Simulation summary

Formula	Space group	Case	Theory	Result
Y6CrTe2	P-62m	-	r2SCAN meta-GGA	largest atomic moment 3.53 μB; magnetisation 0.00 T; size of the spin polarisation at Fermi level 0.00 %; lead of parallel spins over the best other order -19 meV per magnetic atom
orthorhombic germanium disulfide	F222	start: r²SCAN	G0W0@r2SCAN	least direct gap by G0W0 from r2SCAN 5.08 eV; excess of the least direct gap over the band gap by G0W0 from r2SCAN 0.03 eV